Calculated properties

amorphous InGaZnO4, one Ne atom, at one cell's lowest site, centred 1.12 Å from the nearest atom of the undisturbed glass, closest contact Ne to O 2.58 Å, at rest by r²SCAN+rVV10 (remark: a learned potential made the glass; bonds of the glass change) → ω_harm of the guest (highest mode, fixed host) 220 cm-1, 2nd highest harmonic vibrational wavenumber of the guest in the rigid glass 150 cm-1, 3rd highest guest harmonic frequency in the frozen-host approximation 100 cm-1
amorphous TiSi2O6, one Cl2 molecule, at one cell's bottleneck, in a ring of 4 Ti, 5 Si and 9 O atoms, centred 1.96 Å from the nearest atom of the undisturbed glass, closest contact Cl to O 2.65 Å, at the transition state by r²SCAN+rVV10 (remark: a learned potential made the glass; for the intact gas, which may also react with the glass) → ω_harm of the guest (highest mode, fixed host) 530 cm-1, 2nd highest harmonic vibrational wavenumber of the guest in the rigid glass 270 cm-1, 3rd highest guest harmonic frequency in the frozen-host approximation 190 cm-1, 4th highest harmonic normal-mode frequency of the gas species with the glass network fixed 170 cm-1, 5th highest harmonic normal-mode frequency of the gas species with the glass network fixed 110 cm-1
amorphous GeSe2, one CO2 molecule, at one cell's bottleneck, centred 2.42 Å from the nearest atom of the undisturbed glass, closest contact O to Se 2.83 Å, at the transition state by r²SCAN+rVV10 (remark: a learned potential made the glass) → ω_harm of the guest (highest mode, fixed host) 2390 cm-1, 2nd highest harmonic vibrational wavenumber of the guest in the rigid glass 1350 cm-1, 3rd highest guest harmonic frequency in the frozen-host approximation 590 cm-1, 4th highest harmonic normal-mode frequency of the gas species with the glass network fixed 550 cm-1, 5th highest harmonic normal-mode frequency of the gas species with the glass network fixed 220 cm-1, 6th highest harmonic normal-mode frequency of the gas species with the glass network fixed 140 cm-1
amorphous GeS2 network, one H2O molecule, at one cell's bottleneck, in a ring of 9 Ge and 9 S atoms, centred 2.72 Å from the nearest atom of the undisturbed glass, closest contact H to S 2.31 Å, at the transition state by r²SCAN+rVV10 (remark: a learned potential made the glass; a lower path may be missing) → ω_harm of the guest (highest mode, fixed host) 3800 cm-1, 2nd highest harmonic vibrational wavenumber of the guest in the rigid glass 3670 cm-1, 3rd highest guest harmonic frequency in the frozen-host approximation 1600 cm-1, 4th highest harmonic normal-mode frequency of the gas species with the glass network fixed 370 cm-1, 5th highest harmonic normal-mode frequency of the gas species with the glass network fixed 290 cm-1, 6th highest harmonic normal-mode frequency of the gas species with the glass network fixed 210 cm-1
amorphous Sc2O3, one Kr atom, at one cell's bottleneck, in a ring of 4 Sc and 4 O atoms, centred 1.62 Å from the nearest atom of the undisturbed glass, closest contact Kr to O 2.41 Å, at the transition state by r²SCAN+rVV10 (remark: a learned potential made the glass; bonds of the glass change; a lower path may be missing) → ω_harm of the guest (highest mode, fixed host) 230 cm-1, 2nd highest harmonic vibrational wavenumber of the guest in the rigid glass 180 cm-1
amorphous Na2Si2O5, one triplet O2 molecule, at one cell's lowest site, centred 2.8 Å from the nearest atom of the undisturbed glass, closest contact O to Na 2.62 Å, at rest by r²SCAN+rVV10 (remark: a learned potential made the glass; the search can miss sites where the gas takes an electron or reacts) → ω_harm of the guest (highest mode, fixed host) 1590 cm-1, 2nd highest harmonic vibrational wavenumber of the guest in the rigid glass 150 cm-1, 3rd highest guest harmonic frequency in the frozen-host approximation 110 cm-1, 4th highest harmonic normal-mode frequency of the gas species with the glass network fixed 100 cm-1, 5th highest harmonic normal-mode frequency of the gas species with the glass network fixed 80 cm-1, 6th highest harmonic normal-mode frequency of the gas species with the glass network fixed 70 cm-1
amorphous WO3 network, one H2 molecule, at one cell's lowest site, centred 2.89 Å from the nearest atom of the undisturbed glass, closest contact H to O 2.65 Å, at rest by r²SCAN+rVV10 (remark: a learned potential made the glass; its cells are open ones, with large voids) → ω_harm of the guest (highest mode, fixed host) 4340 cm-1, 2nd highest harmonic vibrational wavenumber of the guest in the rigid glass 440 cm-1, 3rd highest guest harmonic frequency in the frozen-host approximation 240 cm-1, 4th highest harmonic normal-mode frequency of the gas species with the glass network fixed 180 cm-1, 5th highest harmonic normal-mode frequency of the gas species with the glass network fixed 130 cm-1
Si52N56H16 supercell representing Si-rich amorphous SiN:H with 13 at% H, one H2 molecule, at one cell's bottleneck, centred 1.35 Å from the nearest atom of the undisturbed glass, closest contact H to H 1.55 Å, at the transition state by r²SCAN+rVV10 (remark: the glass is a bond-switching model; what the saddle joins is unconfirmed; a lower path may be missing; the top is approximate, as no saddle converged) → ω_harm of the guest (highest mode, fixed host) 4380 cm-1, 2nd highest harmonic vibrational wavenumber of the guest in the rigid glass 1060 cm-1, 3rd highest guest harmonic frequency in the frozen-host approximation 840 cm-1, 4th highest harmonic normal-mode frequency of the gas species with the glass network fixed 680 cm-1, 5th highest harmonic normal-mode frequency of the gas species with the glass network fixed 550 cm-1
amorphous As2Se3, one Ar atom, at one cell's lowest site, centred 2.79 Å from the nearest atom of the undisturbed glass, closest contact Ar to Se 3.57 Å, at rest by r²SCAN+rVV10 (remark: a learned potential made the glass) → ω_harm of the guest (highest mode, fixed host) 70 cm-1, 2nd highest harmonic vibrational wavenumber of the guest in the rigid glass 60 cm-1, 3rd highest guest harmonic frequency in the frozen-host approximation 30 cm-1
amorphous Zr2Al2O7 network, one H2 molecule, at one cell's lowest site, centred 2.57 Å from the nearest atom of the undisturbed glass, closest contact H to O 2.24 Å, at rest by r²SCAN+rVV10 (remark: a learned potential made the glass; for the intact gas, which may also react with the glass) → ω_harm of the guest (highest mode, fixed host) 4270 cm-1, 2nd highest harmonic vibrational wavenumber of the guest in the rigid glass 630 cm-1, 3rd highest guest harmonic frequency in the frozen-host approximation 550 cm-1, 4th highest harmonic normal-mode frequency of the gas species with the glass network fixed 470 cm-1, 5th highest harmonic normal-mode frequency of the gas species with the glass network fixed 340 cm-1, 6th highest harmonic normal-mode frequency of the gas species with the glass network fixed 290 cm-1
amorphous HfAl2O5 network, one Ne atom, at one cell's bottleneck, in a ring of 2 Al, 2 Hf and 4 O atoms, centred 1.65 Å from the nearest atom of the undisturbed glass, closest contact Ne to Al 2.15 Å, at the transition state by r²SCAN+rVV10 (remark: a learned potential made the glass) → ω_harm of the guest (highest mode, fixed host) 460 cm-1, 2nd highest harmonic vibrational wavenumber of the guest in the rigid glass 350 cm-1
amorphous GeO2 network, one NH3 molecule, at one cell's bottleneck, in a ring of 9 Ge and 9 O atoms, centred 2.01 Å from the nearest atom of the undisturbed glass, closest contact H to O 2.07 Å, at the transition state by r²SCAN+rVV10 (remark: a learned potential made the glass; a lower path may be missing) → ω_harm of the guest (highest mode, fixed host) 3560 cm-1, 2nd highest harmonic vibrational wavenumber of the guest in the rigid glass 3550 cm-1, 3rd highest guest harmonic frequency in the frozen-host approximation 3440 cm-1, 4th highest harmonic normal-mode frequency of the gas species with the glass network fixed 1640 cm-1, 5th highest harmonic normal-mode frequency of the gas species with the glass network fixed 1620 cm-1, 6th highest harmonic normal-mode frequency of the gas species with the glass network fixed 1190 cm-1